gas-phase protolysis Ti(N(CH3)2)4 + NH3 → Ti(N(CH3)2)3(NH2) + HN(CH3)2 by PBE0-D3(BJ)//ωB97X-D3(BJ) (remark: the same calculation in ωB97M-V missed its lab check on transition metals' reaction enthalpies) -> enthalpy of reaction at 298 K 13.6 kJ/mol
gas-phase reaction TeH(NMe2) → TeH2 + MeN=CH2 by PBE0-D3(BJ) (remark: not checked against measurements) -> reaction enthalpy at 298 K 49.8 kJ/mol, ΔS(298 K, 1 bar) for the reaction 158 J/(mol K)
vapor-phase conversion of SiH2I2 and Al(CH3)3 into SiH2ICH3 and Al(CH3)2I by exchange of ligands by PW6B95-D3(BJ)//ωB97X-D3(BJ) (remark: not checked against measurements) -> enthalpy of reaction at 298 K -88.5 kJ/mol
gas-phase abstraction TaH3Cp2 + H → TaH2Cp2 + H2 by ωB97M-V//ωB97X-D3(BJ) (remark: this method missed its lab check on transition metals' reaction enthalpies; strong spin-orbit coupling is left out) -> enthalpy of reaction at 298 K -172.1 kJ/mol, Gibbs free energy of reaction at 100 °C and 1 bar -180.9 kJ/mol, Gibbs free energy of reaction at 200 °C and 1 bar -183.2 kJ/mol, Gibbs free energy of reaction at 300 °C and 1 bar -185.5 kJ/mol, Gibbs free energy of reaction at 400 °C and 1 bar -187.8 kJ/mol
gas-phase reaction of Pt(CH3)2 with SiH2Cl2 giving the oxidative-addition product PtH(SiHCl2)(CH3)2 by CCSD(T)//ωB97X-D3(BJ) (remark: the same calculation in ωB97M-V missed its lab check on transition metals' reaction enthalpies; a species has a lower, rearranged form; the bond is only partly broken in the product) -> enthalpy of reaction at 298 K -108.5 kJ/mol
gas-phase reaction SeH(OMe) → SeH2 + HCHO by ωB97M(2)//PBE0-D3(BJ) (remark: not checked against measurements) -> reaction enthalpy at 298 K -18.8 kJ/mol
abstraction Al(CH3)3(g) + CH3(g) → Al(CH2)(CH3)2(g) + CH4(g) by CCSD(T)//ωB97X-D3(BJ) -> enthalpy of reaction at 298 K -28.3 kJ/mol
gas-phase reaction Al(Me-amd)(CH3)2 → Al(CH3)2 + Me-amd, Me-amd: N,N'-dimethylacetamidinate by r²SCAN-D4//PBE0-D3(BJ) (remark: not checked against measurements) -> reaction enthalpy at 298 K 473.3 kJ/mol